Calculated properties

AlSb in P3m1
functional: HSE06+D3(BJ)
calculated widest gap near the Fermi level: 1.661 eV
calculated gap between filled and empty levels: 1.661 eV
measured: AlSb (sphalerite, F-43m): band gap = 1.58 eV (300 K, indirect)